Simulation summary

molybdenum dibromide dioxide (Pmm2) by r2SCAN+rVV10 => a-axis electron effective mass 1.0 m₀, electron effective mass along the b axis 2.3 m₀, electron effective mass along the c axis 26 m₀
Na2SrPuSe4 (P2/m) by r2SCAN+rVV10 => E_form -1.72 eV per atom
Pt₆ZnGa₈ (R-3) by r²SCAN => cell volume per atom 16.3 Å^3/atom
Cs₂ThTe₃ (C2/m) by r2SCAN+rVV10 => Cs 5p electron count per atom (filled states) 6.0, occupied Cs 5p band center relative to the valence band maximum -8.08 eV, Th 6d electron count per atom (filled states) 2.3, Th 5f electron count per atom (filled states) 0.6, occupied Th 5f band center relative to the valence band maximum -0.52 eV, Te 5s electron count per atom (filled states) 1.7
EuIn₂P₂ (P6₃/mmc), 151Eu Mössbauer parameters by r2SCAN+rVV10 => Eu isomer shift δ (vs. EuF₃) -10.3 mm/s, Eu Mössbauer quadrupole coupling constant e²qQ 3.79 mm/s, main component Vzz of the EFG tensor at Eu 3.01 ×10²¹ V/m², ηQ(Eu) 0.00
ZrNi₄Al (F-43m) by r²SCAN => free-carrier plasma energy without interband screening 3.18 eV, lowest plasmon energy ħω_pl 15.77 eV, localised surface plasmon Q factor (−ε1/ε2) for 633 nm light 0.19, fraction of incident sunlight absorbed by an opaque specimen 38 %, light transmittance τv of a 10 nm layer 24 %, ⟨ε2^inter⟩ (800–2500 nm) 49
Ag₂ZnGeTe₄ (I-42m) by r2SCAN+rVV10 => volume-normalized absorption cross section of a small nanosphere in water (400–700 nm) 6.9 μm²/μm³, volume-normalized absorption cross section of a small nanosphere in water (700–1350 nm) 3.7 μm²/μm³
Y₅AuZn₂ (I4/mcm) by r²SCAN => Fermi-level DOS including spin-orbit effects 0.99 per eV per atom
La₂Ir₅Ge₄ (Fmmm) by r²SCAN => closest Ir–Ge contact distance 2.45 Å, closest La–Ge contact distance 3.27 Å
La6GeP2S3 (C2/m) by r2SCAN+rVV10 => E_form -2.05 eV per atom
Mg₂CdSe₃ (Cc) by r2SCAN+rVV10 => C44 13.9 GPa, C55 14.0 GPa, C66 19.0 GPa, C15 7.0 GPa, C25 -7.1 GPa, C35 0.0 GPa
TiV₂Cu (P4mm) by r²SCAN => spectral position of the reflectivity minimum 400 nm, minimum reflectance of the dip 49 %
MgFe₂P₂ (I4/mmm) by r²SCAN => ⟨V_Bader⟩(Mg) 5.7 Å^3, ⟨V_Bader⟩(Fe) 11.9 Å^3, ⟨V_Bader⟩(P) 17.5 Å^3
NaAgFeF₆ (P4₂nm) by r2SCAN+U => average electron effective mass 2.60 m₀
ordered Sr₀.₅Ca₀.₅S (P6₃/mmc) by HSE06 => calculated min. direct gap 3.89 eV, calculated band-gap energy (incl. SOC) 3.18 eV
CePuO₅ (C2/c) by r2SCAN+U => size of the spin moment per plutonium atom with spin-orbit interaction included 1.64 μ_B, net spin moment μS from a spin-orbit calculation 1.86 μB per formula unit
KSr₂PuO₅ (Immm) by r²SCAN => electron density-of-states effective mass 23 m₀, NC (300 K) 2.7e+21 cm⁻³, gap to the next-higher conduction band in the same spin channel 0.12 eV, mh* 3.6 m₀, effective hole mass for density of states calculations 4.6 m₀, valence-band effective DOS at room temperature 2.5e+20 cm⁻³
Ni₁₄IrGe (Amm2) by r²SCAN => spontaneous magnetization 0.65 T, spin polarization at the Fermi level -67 %
NiPtTe2 (P3m1) by r2SCAN+rVV10 => Fermi-level density of states 0.60 per eV per atom
LiMnCl₄ (P-1) by r2SCAN+U+rVV10 => Mn 3d electron count per atom (filled states) 5.1, occupied Mn 3d band center relative to the valence band maximum -3.41 eV, Cl 3p electron count per atom (filled states) 5.5, occupied Cl 3p band center relative to the valence band maximum -1.78 eV
YZnPS (R-3m) by r2SCAN+rVV10 => B/G ratio 1.84, longitudinal acoustic velocity 4.32 km s⁻¹, transverse speed of sound 2.42 km s⁻¹, average acoustic velocity 2.69 km s⁻¹, Debye characteristic temperature 287 K, κ_min 0.65 W/m-K
Tl₂BaGeBr₆ (P2₁/c) by r2SCAN+rVV10 => occupied Ge 4s band center relative to the valence band maximum -5.84 eV, Ge 4p electron count per atom (filled states) 1.6, Br 4p electron count per atom (filled states) 5.5, occupied Br 4p band center relative to the valence band maximum -1.79 eV
RuAs₄ (P-1) by r²SCAN => ⟨V_Bader⟩(Ru) 17.1 Å^3, ⟨V_Bader⟩(As) 19.5 Å^3
potassium iodide (Fm-3m) by GW (G₀W₀@r2SCAN) => calculated electronic band gap 6.57 eV; vs experimental value: band gap 6.0 eV (rocksalt)